First-principles data

clean (100) surface of MgO, surface Mg atom (bonded to 5 O, and to O of the adsorbate; level with the adsorbate-free surface's top heavy atom; one of 3 alike) beside intact adsorbed W(CO)6, at a coverage of 0.71/nm²
functional: HSE06 ΔSCF on r2SCAN+rVV10 geometries
remark: its lab check passed, but had no case like this
core-level Mg 2p3/2 binding-energy shift (relative to the substrate's own line): 0.66 eV

hydroxylated α-cristobalite SiO2(101) (single silanols, 4.9 OH/nm²), Mg atom (in C5H5Mg; bonded to 5 C, and to 2 O of the surface) of the adsorbed product of the step O-H* + MgCp2 → O-Mg(C5H5)* + CpH, at a coverage of 0.61/nm²
functional: PBEsol ΔSCF on r2SCAN+rVV10 geometries
remark: not checked against measurements; the product may have lower forms
core-level Mg 2p3/2 binding-energy shift (relative to Mg bonded to 10 C in gaseous MgCp2): -0.19 eV

bare Co(0001), Mg atom (in C5H5Mg; bonded to 5 C, and to 3 Co of the surface) of reacted MgCp2 (split into C5H5Mg (on Co) and C5H5 (on Co)), coverage 1.19 per nm²
functional: RPBE ΔSCF on r2SCAN+rVV10 geometries
remark: not checked against measurements; other products may be lower
core-level Mg 2p3/2 binding-energy shift (relative to Mg bonded to 10 C in gaseous MgCp2, after adding the adsorbate-free surface's work function): -1.88 eV

clean (110) surface of NiAl, Mg atom (bonded to 5 C, and to 2 Ni and Al of the surface) of intact adsorbed MgCp2, at a coverage of 1.08/nm²
functional: r2SCAN ΔSCF on r2SCAN+rVV10 geometries
remark: not checked against measurements; partly dissociated, with a bond stretched by over 18%
core-level Mg 2p3/2 binding-energy shift (relative to Mg bonded to 10 C in gaseous MgCp2, after adding the adsorbate-free surface's work function): -1.42 eV
initial-state part of the Mg 2p3/2 shift (relative to Mg bonded to 10 C in gaseous MgCp2, after adding the adsorbate-free surface's work function): 1.08 eV
final-state (screening) part of the Mg 2p3/2 shift (relative to Mg bonded to 10 C in gaseous MgCp2, after adding the adsorbate-free surface's work function): -2.50 eV

bare, unpassivated (0001) surface of the α polymorph of Al2O3, Mg atom (bonded to 3 C, and to 3 O of the surface) of intact adsorbed MgCp2, at a coverage of 0.73/nm²
functional: r2SCAN ΔSCF on r2SCAN+rVV10 geometries
remark: not checked against measurements; partly dissociated, with a bond stretched by over 18%
core-level Mg 2p3/2 binding-energy shift (relative to Mg bonded to 10 C in gaseous MgCp2): -1.23 eV
initial-state part of the Mg 2p3/2 shift (relative to Mg bonded to 10 C in gaseous MgCp2): -0.23 eV
final-state (screening) part of the Mg 2p3/2 shift (relative to Mg bonded to 10 C in gaseous MgCp2): -1.00 eV

clean (110) surface of RuAl, Mg atom (in C5H5Mg; bonded to 5 C, and to 2 Ru and Al of the surface) of reacted MgCp2 (split into C5H5Mg (on Al and Ru) and C5H5 (on Ru)), at a coverage of 1.00/nm²
functional: r2SCAN ΔSCF on r2SCAN+rVV10 geometries
remark: not checked against measurements; other products may be lower
core-level Mg 2p3/2 binding-energy shift (relative to Mg bonded to 10 C in gaseous MgCp2, after adding the adsorbate-free surface's work function): -2.35 eV
initial-state part of the Mg 2p3/2 shift (relative to Mg bonded to 10 C in gaseous MgCp2, after adding the adsorbate-free surface's work function): 0.27 eV
final-state (screening) part of the Mg 2p3/2 shift (relative to Mg bonded to 10 C in gaseous MgCp2, after adding the adsorbate-free surface's work function): -2.62 eV

gaseous bis(N,N'-diisopropylacetamidinato)magnesium (Mg(iPr-amd)2), Mg atom (bonded to 4 N), gas phase, single molecule
functional: PBEsol ΔSCF on r2SCAN+rVV10 geometries
remark: its lab check passed, but lacked some of these elements
core-level Mg 2p3/2 binding-energy shift (relative to Mg bonded to 10 C in gaseous MgCp2): -1.80 eV

(2×1)-reconstructed Si(100) surface with one Si–NH2 and one Si–H per dimer, all Si–NH2 on the same side of the row, Mg atom (bonded to 7 C, and to 2 N of the surface) of intact adsorbed MgCp2, at a coverage of 0.85/nm²
functional: HSE06 ΔSCF on r2SCAN+rVV10 geometries
remark: not checked against measurements; partly dissociated, with a bond stretched by over 18%
core-level Mg 2p3/2 binding-energy shift (relative to Mg bonded to 10 C in gaseous MgCp2): -2.21 eV

HfO2(-111) (monoclinic, hydroxylated, 2.3 terminal OH nm⁻² + 2.3 bridging OH nm⁻²), Mg atom (bonded to 6 C, and to 2 O of the surface) of intact adsorbed MgCp2, at a coverage of 0.76/nm²
functional: HSE06 ΔSCF on r2SCAN+rVV10 geometries
remark: not checked against measurements; partly dissociated, with a bond stretched by over 18%
core-level Mg 2p3/2 binding-energy shift (relative to Mg bonded to 10 C in gaseous MgCp2): -1.20 eV

β-Si3N4(0001) slab terminated by 6.0 NH2 and 6.0 NH per square nanometer of surface, Mg atom (bonded to 7 C, and to N of the surface) of intact adsorbed MgCp2, at a coverage of 0.67/nm²
functional: HSE06 ΔSCF on r2SCAN+rVV10 geometries
remark: not checked against measurements; partly dissociated, with a bond stretched by over 18%
core-level Mg 2p3/2 binding-energy shift (relative to Mg bonded to 10 C in gaseous MgCp2): -1.91 eV

clean (10-10) surface of AlN, Mg atom (bonded to 4 C, and to 2 N and Al of the surface) of intact adsorbed MgCp2, at a coverage of 1.08/nm²
functional: r2SCAN ΔSCF on r2SCAN+rVV10 geometries
remark: not checked against measurements; partly dissociated, with a bond stretched by over 18%
core-level Mg 2p3/2 binding-energy shift (relative to Mg bonded to 10 C in gaseous MgCp2): -0.79 eV
initial-state part of the Mg 2p3/2 shift (relative to Mg bonded to 10 C in gaseous MgCp2): 0.50 eV
final-state (screening) part of the Mg 2p3/2 shift (relative to Mg bonded to 10 C in gaseous MgCp2): -1.29 eV